Computed values

* AgGaSO (P1, No. 1), P1 ordering, 55% unlike pairs: GW (G₀W₀@r2SCAN) (remark: doubtful: a label or description may not fit the structure that was computed) calculated band gap 1.84 eV